Cleavage fracture on a (111) plane decorated with W_Al substitutional defects in aluminum (Fm-3m) (W areal density 3.63 nm⁻², i.e. 1 per 4 in-plane primitive cells, uncharged cell, interlayer spacing 2.30 Å at the cut) was studied in r²SCAN, where its unrelaxed E_sep (opening δ = 2.2 Å) equals 2.104 J/m^2 and its energy per unit area to pull the two halves far apart without relaxation equals 2.337 J/m^2. Cleavage fracture on a (0001) plane decorated with Zr_Co substitutional defects in cobalt (P6_3/mmc) (Zr areal density 4.78 nm⁻², i.e. 1 per 4 in-plane primitive cells, uncharged cell, interlayer spacing 1.98 Å at the cut) was studied in GGA-PBEsol, where its unrelaxed E_sep (opening δ = 0.25 Å) equals 0.364 J/m^2, its unrelaxed E_sep (opening δ = 0.45 Å) equals 0.943 J/m^2, its unrelaxed E_sep (opening δ = 0.58 Å) equals 1.363 J/m^2, its unrelaxed E_sep (opening δ = 0.65 Å) equals 1.588 J/m^2, its unrelaxed E_sep (opening δ = 0.9 Å) equals 2.348 J/m^2 and its unrelaxed E_sep (opening δ = 1.4 Å) equals 3.503 J/m^2. Within r²SCAN, cleavage through a sheet of Mg on Si sites in the (111) plane of Si (Fd-3m) (1.95 Mg per nm² or 1 per 4 primitive cells of the plane, neutral cell, cut between atomic planes 2.36 Å apart) is found to have an unrelaxed E_sep (opening δ = 0.25 Å) of 0.219 J/m^2, an unrelaxed E_sep (opening δ = 0.45 Å) of 0.562 J/m^2, an unrelaxed E_sep (opening δ = 0.59 Å) of 0.829 J/m^2, an unrelaxed E_sep (opening δ = 0.65 Å) of 0.945 J/m^2, an unrelaxed E_sep (opening δ = 0.9 Å) of 1.409 J/m^2 and an unrelaxed E_sep (opening δ = 1.4 Å) of 2.153 J/m^2. Within r²SCAN, cleavage fracture on a (111) plane decorated with Ge_Cu substitutional defects in copper (Fm-3m) (Ge areal density 4.52 nm⁻², i.e. 1 per 4 in-plane primitive cells, uncharged cell, interlayer spacing 2.06 Å at the cut) is found to have an unrelaxed E_sep (opening δ = 0.25 Å) of 0.256 J/m^2, an unrelaxed E_sep (opening δ = 0.45 Å) of 0.615 J/m^2, an unrelaxed E_sep (opening δ = 0.65 Å) of 0.980 J/m^2, an unrelaxed E_sep (opening δ = 0.9 Å) of 1.380 J/m^2, an unrelaxed E_sep (opening δ = 1.4 Å) of 1.940 J/m^2 and an unrelaxed E_sep (opening δ = 2.2 Å) of 2.343 J/m^2.